Within r²SCAN, InGa5Al2P2As6 in Fmm2 (-1.5% biaxial strain parallel to (001)) (remark: doubtful) is found to have a me* of 0.10 m_e. Within GGA-PBEsol, PbCdS2 in P3m1 is found to have a calculated smallest valence-to-conduction band gap at the same k-point of 1.801 eV. Within r²SCAN, BaCuSn3 in I4mm (in the BaPdSn3 lattice) is found to have an average nearest-neighbor distance ⟨dNN⟩ of 2.885 Å and a mean bond length between the Cu site and its 5 nearest neighbours of 2.711 Å. MnPt2Al in Cmmm (+1% biaxial strain parallel to (010)) was studied in GGA-PBEsol (remark: not the ground state), where its calculated energy band gap equals 0.00 eV. Within SevenNet-l3i5 (machine-learned potential), Ba2ZrNbO6 in P4/mmm is found to have a formation enthalpy of -2.98 eV per atom. Within MACE-MPA-0 (machine-learned potential), Ag2TiS2Te in Cmc21 is found to have a volume of 26.4 Å3/atom. LaNi in Cmcm (+2% biaxial strain parallel to (001)) was studied in CHGNet 0.3.0 (machine-learned potential), where its volume equals 23.2 Å3/atom. Within DFT-LDA, Zn2OCl2 in Fddd (+1.5% uniaxial strain along [001]) is found to have a me* of 0.29 m_e. Within HSE, WCo3 in Pm-3n (no spin) is found to have a calculated energy band gap of 0.00 eV. Ta4Co7Ag in R-3m ([1-100] axis strained uniaxially by -2%) was studied in r²SCAN, where its volume equals 13.4 Å3/atom. Ni13Co2 in C2/m (in the Fe13Co2 lattice) was studied in r²SCAN, where its net spin moment equals 0.85 μ_B/atom. C7H8N4S in P21 (P = 1 GPa) was studied in HSE06+D3, where its calculated smallest valence-to-conduction band gap at the same k-point equals 3.830 eV. Within PET-MAD-S 1.6 (machine-learned potential), WGeO4 in Pnna (-2% biaxial strain parallel to (001)) is found to have a total energy per atom referenced to zero strain of 5.732 meV/atom and an average in-plane stress (tensile positive) of -3.582 GPa. GdCuOSe in P4/nmm was studied in r²SCAN, where its net spin moment equals 1.75 μ_B/atom. Within r²SCAN, GdSH in P4/nmm (P = 6 GPa) is found to have a net spin moment of 2.33 μ_B/atom. Within r²SCAN, Zr2PtNiSi4 in Cmc21 (under biaxial strain of +2.25% in the (001) plane, other dimensions fixed) is found to have an average DOS within approximately ±0.4 eV of the Fermi level of 0.476 states/eV per atom, a total energy per atom referenced to zero strain of 15.41 meV/atom and an average in-plane stress (tensile positive) of 6.614 GPa.